Computed values

We ran r²SCAN on orthorhombic Cs$_2$PdTeSe (No. 26) and found that its ΔH$_f$ is -1.0 eV/atom. We ran r²SCAN on hexagonal Sc$_3$PdPt$_2$Sn$_3$ (No. 189) and found that its ΔH$_f$ is -1.0 eV/atom. When tetragonal ordered Cd$_{0.8}$Hg$_{0.2}$Te (No. 119) is calculated with MACE-MPA-0 (machine-learned potential), the ΔH$_f$ is -0.4 eV/atom. When orthorhombic Ti$_2$Rh$_5$Si (No. 55) is calculated with r²SCAN, the ΔH$_f$ is -0.9 eV/atom. We ran GGA-PBEsol on hexagonal Mn$_3$Co$_2$Ge$_3$ (No. 193) and found that its ΔH$_f$ is -0.1 eV/atom. We ran GGA-PBEsol on trigonal ZrTiNb$_2$Mn$_8$ (No. 156) and found that its ΔH$_f$ is -0.2 eV/atom. We ran WC on monoclinic SrYAgSe$_3$ (No. 11) (remark: doubtful: it includes the strain energy of another functional's geometry) and found that its ΔH$_f$ is -1.5 eV/atom. When rhombohedral Mg$_2$ZrTiO$_6$ (No. 146) is calculated with GGA-PBEsol, the ΔH$_f$ is -3.1 eV/atom.